First-principles data

Formula & Symmetry & System & Functional & Remark & Result \\
\hline
pristine Ru(0001) & - & C atom (bonded to 3 H and C) of intact adsorbed EtOH, adsorbed at an areal density of 0.99/nm² & RPBE ΔSCF on r²SCAN+rVV10 geometries & not checked against measurements & core-level C 1s binding-energy shift (relative to C bonded to 3 H and C in gaseous EtOH, after adding the adsorbate-free surface's work function) -1.17 eV \\
surface reaction SiClN(C(CH3)(NCH(CH3)2))(CH(CH3)2)(ads) → SiN(C(CH3)(NCH(CH3)2))(CH(CH3)2)(ads) + Cl(ads) on CoSi(100) with Co/Si termination & - & - & rev-vdW-DF2 & - & Si-Cl bond length in the transition state (breaking bond) 2.94 Å; imaginary frequency of the transition state (magnitude, rigid slab) 61 1/cm; net Bader charge of the adsorbate at the transition state -0.30 e; ZPVE correction to the forward barrier height 0.01 eV \\
hydroxylated α-Al2O3(0001), with 15.3 bridging OH per nm² & - & ordered monolayer of the aminosilane C8H21NSi (O-H* + R-SiMe2(NMe2) → O-SiMe2R* + HNMe2, R = butyl), 2.56 molecules per nm², 2 per cell & optB88-vdW on rev-vdW-DF2 geometries & not checked against measurements & energy change per molecule on reaction of the gas with the uncoated surface (negative if energy is released) -0.86 eV \\
amorphous SiO2 surface bearing 4.1 OH per square nanometre & - & etch step (*O)2Si(OH)2 + HF(g) → (*O)2SiF(OH) + H2O(g) (HF replacing OH, with a neighbouring group of the surface as the proton's relay), four-coordinate silicon site, initial bond distances to oxygen 1.60, 1.63, 1.64 and 1.64 Å, 1.45 nm² cell & transition-state theory on r²SCAN+rVV10 & this method missed its lab check on barriers; one patch of a glass that a learned potential made; one site of one small amorphous model; the surface is metastable, as it has a lower form & log10 r (r in s⁻¹ per free site) from the gas phase at 1 Torr, 250 °C 1.4; log10 r (r in s⁻¹ per free site) from the gas phase at 1 Torr, 600 °C 1.5; log10 of the rate constant (s⁻¹) from the adsorbed state at 25 °C -1.5; log10 of the rate constant (s⁻¹) from the adsorbed state at 250 °C 3.9; log10 of the rate constant (s⁻¹) from the adsorbed state at 600 °C 6.8 \\
Si–O bond cleavage in Si(OSiH3)F2-OSiH3 (a cluster model of SiO2) by H2SO4 in aqueous solution & - & associative route in 1 M pre-associated etchant with 3 extra explicit solvent waters & B3LYP-D4/C-PCM & this method missed its lab check & free energy rise between the two structures that determine the ωB97M-V barrier (25 °C) 65.8 kJ/mol \\
monoclinic HfO2 & P21/c, no. 14 & Sn(Hf)-V(O), net charge +1, electron spin 1/2, host O site with 3 bonds to Hf averaging 2.08 Å, symmetry close to C1 & DD-PBE0 on HSE06 geometries & this charge is never the stable one & net unpaired spin on all hafnium atoms combined 0.10 electrons; net unpaired spin on all oxygen atoms combined 0.50 electrons; net unpaired spin on all tin atoms combined 0.40 electrons \\
Si & - & W(i), lowest-energy structure taken separately for each charge & HSE06 & - & change in defect formation energy at -1.5% volumetric strain under hydrostatic deformation, charge state +1, Fermi level at the VBM 46 meV; change in defect formation energy at +1.5% volumetric strain under hydrostatic deformation, charge state +1, Fermi level at the VBM -41 meV; strain-induced change in formation energy of the defect in charge state +1 with the Fermi level at the valence band maximum, most favourable orientation, (001) biaxial strain of -2% 172 meV; strain-induced change in formation energy of the defect in charge state +1 with the Fermi level at the valence band maximum, most favourable orientation, (001) biaxial strain of +2% 100 meV; formation energy at -1% strain under [110] uniaxial stress relative to the unstrained crystal, charge state +1, energetically most favourable orientation, Fermi level at the valence band maximum 88 meV; formation energy at +1% strain under [110] uniaxial stress relative to the unstrained crystal, charge state +1, energetically most favourable orientation, Fermi level at the valence band maximum 19 meV \\
dissociative (e,2e) reaction of gas-phase BH(NH2) leading to neutral B(NH2) and the H⁺ ion & - & - & ωB97M-V//ωB97X-D3(BJ) & not checked against measurements & thermochemical threshold Eth(0 K) 16.30 eV \\
TiC & Fm-3m, no. 225 & Mn(Ti), chemical potentials bounded by the elemental phases or spontaneous vacancy formation, competing compounds not considered & r2SCAN & not checked against measurements & solution energy of Mn under Ti-rich conditions, relative to bulk Mn 1.28 eV; solution energy of Mn under C-rich conditions, relative to bulk Mn 0.48 eV \\
NiSi & Pnma, no. 62 & cleavage on the (100) plane, MnP-type structure, axes b < a < c, cut between atomic planes 0.87 Å apart, with Ni outermost on one side and Si on the other, reconstructed in a cell of 5.56 × 6.69 Å & RPBE on rescaled r²SCAN geometries & not checked against measurements; may be of another magnetic state & Griffith work of fracture after relaxation (both fracture surfaces together, lowest-energy structure identified by r2SCAN) 3.36 J m-2 \\
gas-phase dissociative attachment (e + GaH2(AsH3) → AsH3 + GaH2⁻) & - & - & PBE0-D3(BJ)//ωB97X-D3(BJ) & not checked against measurements & thermochemical threshold Eth(0 K) -0.70 eV \\
rutile TiO2 with 1 Ge for Ti in 8 formula units & - & (101) film clamped to the lattice of SnO2, space group P1, the ideal rutile cell's axes & LDA & the same calculation in r2SCAN+rVV10 missed its lab check; the cell is polar, so this may be a frozen ferroelectric's response; r2SCAN+rVV10 missed a lab check of how strain shifts anatase's soft mode; undoped rutile TiO2 comes out much too soft & soft-mode frequency along the a axis 74 1/cm; polar soft-mode frequency ωSM along b 80 1/cm; c-axis soft-mode frequency 130 1/cm; fractional soft-mode contribution to ε_ion along a 0.13; fractional soft-mode contribution to ε_ion along b 0.11; c-axis soft-mode contribution normalized to the c-axis ionic dielectric constant 0.23 \\
Al(N(CH3)2)2 adsorbed on a (110)-oriented, aluminum-terminated Al3Ta substrate & - & - & rev-vdW-DF2 & - & minimum adsorbate–surface Al–Ta distance 2.58 Å; shortest bond from adsorbate Al to surface Al 2.77 Å; minimum adsorbate–surface N–Al distance 2.14 Å; adsorbate Al–N bond length 1.94 Å; adsorbate C–N bond length 1.48 Å \\
gas-phase dissociative ionization e⁻ + i-C3F7OCH3 → CH3OCFCF3 + CF3⁺ + 2 e⁻ & - & parent molecule: heptafluoroisopropyl methyl ether & B2GP-PLYP-D3(BJ)//ωB97X-D3(BJ) & this method's mean absolute error is over its lab check's limit & thermochemical threshold Eth(0 K) 12.69 eV \\
amorphous InGaZnO4 & - & O atom (bonded to 2 In and 2 Ga at 1.85 to 2.43 Å), defect-free, quenched sample 6 & LAK on r²SCAN geometries & such values missed their lab check; a learned potential made the glass & NQCC C_Q for ¹⁷O 3.14 MHz \\
Ge dangling bond with two Ge and one Si back-bond near the SiO2/Si0.25Ge0.75(001) interface, the Si0.25Ge0.75 relaxed & - & 0.5 Å into the Si0.25Ge0.75 from interface 2, total charge +1, reaction: Ge-H + H on an anion → bare Ge + H2 & HSE06 & one path at one site in one model; this method missed its lab check & energy barrier from the initial state to the transition state 0.44 eV; barrier height for the reverse reaction 0.26 eV; reaction energy 0.18 eV \\
gaseous SnH3(NMe2)⁻ & - & doublet, anion of: (dimethylamido)trihydridotin & ωB97X-D3(BJ) & the ion is at best metastable & Sn partial atomic charge (Hirshfeld) -0.01 e; minimum Hirshfeld atomic charge among terminal H atoms on the central Sn -0.21 e; most positive charge from Hirshfeld population analysis for a terminal hydrogen attached to the tin centre -0.16 e; NMe₂ fragment Hirshfeld charge -0.47 e; spin population (Hirshfeld) of the tin atom 0.54; lowest Hirshfeld spin population among terminal H ligands on the Sn center 0.00 \\
Si:ZrO2 in the antipolar Pbca phase, 6.25 cation% Si & - & epitaxially strained to the (001) plane of the polar phase at +2% biaxial strain, in its own lowest-energy orientation, single Zr30Si2O64 SQS & HSE06 on r²SCAN+rVV10 geometries & not checked against measurements & calculated Eg (counting any defect levels) 5.14 eV \\
aluminum and tantalum co-doped tetragonal-phase HfO2 (P42/nmc), at 6.25% and 6.25% of cation sites, respectively & - & epitaxially strained to the (001) plane of the polar phase at 0% biaxial strain, in its own lowest-energy orientation, single Hf28Al2Ta2O64 SQS & PBEsol & not checked against measurements; the tetragonal cell is distorted, and is tetragonal only on average & smallest pseudocubic lattice constant 4.981 Å; intermediate pseudocubic lattice parameter 5.087 Å; largest pseudocubic lattice parameter 5.230 Å \\
CaF2 & Fm-3m, no. 225 & structure prototype: CaF2 & r2SCAN & - & Bader charge of F (on the site beside 4 Ca and 6 F) -0.84 e; Bader charge of Ca (on the site beside 8 F) 1.69 e \\
alpha-Si3N4 & - & Cr(Si), 6c site, 4-fold coordinated by nitrogen, average site–N distance 1.74 Å & HSE06 & this method missed its lab check & most positive thermodynamically stable charge state 1 e \\
CF4 adsorbate on 4H-SiC(0001) with a complete Si–OH termination layer & - & coverage 1.02 × 10¹⁴ cm⁻², molecular state & HSE06-D3//r²SCAN+rVV10 & not checked against measurements; an idealized termination & E_slab+ads − E_slab − E_ads,free -0.14 eV \\
a-InGaZnO (In:Ga:Zn = 1:3:2) & - & Ga atom (bonded to 4 O; 3.46 Å from the defect) at an O vacancy (charge 0; the missing O was bonded to 3 Ga; nearest metals Ga at 1.4 Å, Ga at 1.7 Å, Ga at 2.1 Å, Ga at 3.5 Å and Ga at 3.5 Å) & HSE06 on r²SCAN geometries & such values missed their lab check; a learned potential made the glass & C_Q(⁷¹Ga) -15.5 MHz \\
Cu2O(100) slab with 5.6 bridge-bonded OH per nm² (native Cu oxide model) & - & reaction O-H* + HfCp(NMe2)3 → O-Hf(C5H5)(NMe2)2* + HNMe2 (HfCp(NMe2)3 = (cyclopentadienyl)tris(dimethylamido)hafnium), 1.43 nm² surface unit cell & optB88-vdW//r²SCAN+rVV10 & not checked against measurements & E(adsorbed products) − E(separated reactants) -1.77 eV; reaction energy from the separated reactants to the separated products -1.56 eV; desorption energy of the gaseous by-product 0.21 eV \\
hydrogen-passivated (2×1) reconstruction of the silicon (001) surface, outside the reaction site & - & reaction GeH4(g) → GeH3* + H* (dissociative adsorption; GeH3 goes to the Ge atom and H to the Si atom) at the two atoms of one dimer (bare Si and bare Ge), surface cell area 2.36 nm² & RPBE//r²SCAN+rVV10 & r2SCAN+rVV10 missed its lab check on barriers & activation energy from the adsorbed state 0.43 eV; transition-state energy relative to the separated reactants 0.43 eV; activation energy for the back reaction 2.03 eV \\
a 5-atom Al cluster on Al(111) & - & unreacted with the surface & RPBE & the same calculation in r2SCAN+rVV10 missed its lab check & energy of the heaped or upright form less the flat-lying form 0.35 eV \\
3-hexyne adsorbed on bare W(110) & - & coverage 0.88 per nm², intact & r²SCAN+rVV10 & this method missed its lab check & E_slab+ads − E_slab − E_ads,free -5.03 eV \\
RuSi & Pm-3m, no. 221 & free-standing 0.78 nm diameter [110] nanowire, 16-atom Ru8Si8 repeat unit, axial transport at 300 K & r2SCAN & not checked against measurements; magnetic here, unlike the bulk, perhaps spuriously & ballistic conductance Gb 4.65 G₀; G_ballistic/A 0.749 ×10¹⁵ S/m²; (G_bal/A)/(G_bal/A)_bulk 1.74; σ/σ_bulk (same constant τ) 0.848; percentage of ballistic conductance carried by majority-spin electrons 48 % \\
single gas-phase pair of neutral Al and Au atoms & - & collision treated classically, repulsive wall only, lowest state found, as a function of relative translational energy & scalar-relativistic ωB97M-V & not checked against measurements & momentum-transfer cross section at 100 eV 3.99 Å²; momentum-transfer cross section at 300 eV 2.47 Å²; momentum-transfer cross section at 1000 eV 1.28 Å²; momentum-transfer cross section at 3000 eV 0.645 Å² \\
Mo(110), with half a layer of O in threefold hollows (2×1) & - & C atom (bonded to 3 H and C; C-C 1.52 Å; one of 2 alike) of intact adsorbed GaEt3, coverage 0.89 per nm² & r²SCAN ΔSCF on r²SCAN+rVV10 geometries & not checked against measurements; at best metastable, as a reacted form is lower & C 1s core-level shift vs. C bonded to 3 H and C in gaseous TEGa (adsorbate-free surface work function added) -1.43 eV; initial-state part of the C 1s shift (relative to C bonded to 3 H and C in gaseous GaEt3, after adding the adsorbate-free surface's work function) 0.70 eV; final-state (screening) part of the C 1s shift (relative to C bonded to 3 H and C in gaseous GaEt3, after adding the adsorbate-free surface's work function) -2.13 eV \\
short-circuited Au(001)/KNbO3(001)/Au(001) capacitor with a tetragonal P4mm film & - & 17 cation planes thick, ending in KO, fcc Au strained to fit the film, abrupt single-domain model & PBEsol on r²SCAN+rVV10 geometries & not checked against measurements; a band edge is near the Fermi level in r2SCAN+rVV10, so carriers may spill into the film & out-of-plane E-field in the film (negative if depolarizing) -1.0 MV/cm \\
substitutional C on one Si site 0.6 Å below the Si-terminated C54-TiSi2(111) surface & - & a < b < c setting & RPBE on rescaled rev-vdW-DF2 geometries & the same calculation in rev-vdW-DF2 missed its lab check on pure metals; the clean surface is partly reconstructed; a host atom moved far off its site & substitution energy E_subst with CH4 gas minus 2 H2 as the C source and solid Si as the Si sink 2.65 eV; energy change on moving the impurity to this site from an equivalent site 4.4 Å below the surface -1.55 eV \\